First-principles data

* 2H-AlN, B-vacancy pair (BAl–VAl), charge 0, spin 3/2, about C1 symmetry, nucleus: N with 1 B at 1.59 Å and 2 Al at 1.93 to 1.94 Å, with the most spin: HSE06 hybrid DFT integrated p spin density inside the atomic PAW sphere 0.508 electrons
* alpha-Al₂O₃ (R-3c, No. 167), vacancy on the Al sublattice (VAl), charge +2, spin 3/2, about C1 symmetry, nucleus: O with 3 Al at 1.87 to 1.93 Å, with the most spin, mean of 2 alike: HSE06 hybrid DFT (remark: a lower, rearranged state exists; the state is in doubt) integrated p spin density inside the atomic PAW sphere 0.648 electrons